First-principles data

Within HSE06@PBE, InGa5N6 (Cm) is found to have a calculated band gap of 2.48 eV.
Within HSE06@PBE, Hf3SiO8 (C2/m) (+2% biaxial strain in the (010) plane, other dimensions held) is found to have a calculated band gap of 4.43 eV.